According to PBEsol, Ru at the Σ27(115)[1-10] STGB in fcc Cu (1.00 nm² per solute atom) (remark: only its sign in r2SCAN was checked against measurements) has a Rice-Wang change in work of separation per solute atom, solute at its most stable site on either fracture surface (negative if embrittling) of 0.21 eV.

According to PBEsol with a finer k-mesh on r²SCAN+rVV10 geometries, a short-circuited Al(111)/wurtzite Zn0.67Mg0.33O(0001)/Al(111) capacitor (8 cation planes thick, ordered alloy with zigzag chains of the rarer cation, fcc Al strained to fit the film, single domain) (remark: the same calculation in HSE06 missed its lab check; an electrode reconstructed; an interface reacted; carriers spilled into the film in r2SCAN+rVV10, so barriers and fields reflect a pinned band edge, not the interface) has an n-type Schottky barrier with polarisation pointing away from the interface of -0.43 eV, an electron Schottky barrier height with polarization pointing toward the interface of -0.44 eV, a hole SBH at the interface on the tail side of the polarization vector of 2.04 eV and a Schottky barrier for holes Φ_Bp (P toward the contact) of 2.05 eV.

At the scalar-relativistic PBE0 level, a two-atom system of uncharged Ca and Xe in free space (lowest-lying state found, measured from the free-atom dissociation limit) (remark: not checked against measurements) shows a two-body interaction energy at 3.25 Å separation of 0.304 eV, a two-body interaction energy at 3.5 Å separation of 0.176 eV, a two-body interaction energy at 3.75 Å separation of 0.097 eV, a two-body interaction energy at 4 Å separation of 0.048 eV and a two-body interaction energy at 4.4 Å separation of 0.008 eV.

At the B2GP-PLYP-D3(BJ)//ωB97X-D3(BJ) level, the gas-phase dissociative ionization e⁻ + SiH2(NsBu2) → SiH(NsBu2) + H⁺ + 2 e⁻ (remark: not checked against measurements) shows a thermochemical threshold E_th(0 K) of 15.69 eV.

According to r2SCAN, Nb_Au at the (111) intrinsic stacking fault in gold (Au) [Fm-3m] (remark: this method missed its lab check) has a change in fault energy per 1% of sites, estimated for a dilute random solid solution of 6.3 mJ/m².

According to r2SCAN, a complex of Te at a substitutional site and an interstitial O atom in c-silicon (Cs-symmetric defect, net charge 0) has an average O–Si bond length (2 bonds of the defect O, 64-site supercell, single k-point) of 1.618 Å and a total magnetic moment (spin contribution) of 0 μ_B.

At the HSE06 level, Ta replacing Si in β-silicon nitride [P63/m] (total magnetic moment 0 μB for q = -1 and 1 μB for q = -2) (remark: the spin is unsure; such values missed their lab check) shows a reorganisation energy λ for q = -1, starting at the q = -2 equilibrium geometry of 0.77 eV, a Huang–Rhys factor in charge state -1, starting from the geometry of charge state -2 of 17, a ħΩ (charge -1, -1/-2 configuration coordinate) of 36 meV, a reorganisation energy λ for q = -2, starting at the q = -1 equilibrium geometry of 0.74 eV, a Huang–Rhys factor in charge state -2, starting from the geometry of charge state -1 of 16 and a ħΩ (charge -2, -1/-2 configuration coordinate) of 37 meV.

According to HSE06 on r²SCAN geometries, an In atom (neighbours O at 2.09, 2.11, 2.12, 2.17 and 2.22 Å; nearest metal In at 3.11 Å; 2.29 Å from the defect) at an O vacancy (charge +1; the missing O was bonded to 2 In and 1 Ga; nearest metals Ga at 1.8 Å, In at 2.3 Å, In at 2.4 Å, Ga at 3.2 Å and In at 3.4 Å) in reduced-density amorphous InGaZnO4 (ρ = 5.24 g cm⁻³) (remark: a learned potential made the glass; this form is never the stable one in HSE06) has a s-like net spin within the atom's PAW radius of 0.004 electrons, a p component of the local spin magnetization in the PAW sphere of 0.003 electrons and a d-projected spin population within the atomic PAW sphere of 0.003 electrons.

At the PBEsol on r²SCAN+rVV10 geometries level, an interstitial O at the 180° domain wall on (010) in polar orthorhombic (Pca21) HfO2 (defect at (0, 0, 0.5) of the nonpolar prototype cell, charge state -2, one per 53 Å² of a wall that preserves the tetragonal pattern and polar-layer registry and moves with each O staying in its cation tetrahedron) (remark: not checked against measurements) shows an E_b of the pristine domain wall (same wall area) of 0.234 eV.

According to BEEF-vdW on rescaled rev-vdW-DF2 geometries, As in place of one Ni atom 0.1 Å below the Ni/Si-terminated NiSi(010) surface (axes b < a < c, As relaxes off the site) (remark: the same calculation in rev-vdW-DF2 missed its lab check on pure metals) has a substitution energy of As for Ni (As referenced to gas-phase AsH3 minus 3/2 H2, Ni to ferromagnetic bulk Ni) of -0.45 eV and a segregation energy ΔE_seg referenced to a like site 5.0 Å beneath the surface (negative values favour this site) of -3.20 eV.

According to one-shot HSE06 on r²SCAN+rVV10 orbitals and geometries, a vacuum-separated Hf0.5Zr0.5O2 (010) slab containing 6 cation layers and constructed from the monoclinic structure (space group P21/c) (alternating Hf and Zr planes, 2 O replaced by NH per 27 Å² cell on each surface) (remark: not checked against measurements; sensitive to the arrangement of H; the k-mesh can miss a band edge) has an electron affinity measured from the bulk E_C to the mean of the two surface vacuum levels of 1.12 eV.

At the r²SCAN molecular dynamics level, one impact of a neutral 25 eV He atom on clean W(100) (normally incident, aimed 1.27 Å from a top-layer W atom and 1.01 Å from one 1.5 Å deep, substrate temperature 0 K, depths relative to the highest substrate atom, negative above it) (remark: one trajectory, not a mean) shows a projectile nearest-neighbour distance after 12.4 fs of 1.15 Å, a projectile nearest-neighbour distance after 13.7 fs of 1.02 Å, a projectile nearest-neighbour distance after 19 fs of 1.20 Å, a projectile nearest-neighbour distance after 23.5 fs of 2.39 Å, a projectile nearest-neighbour distance after 27.6 fs of 2.84 Å and a projectile nearest-neighbour distance after 31.7 fs of 3.66 Å.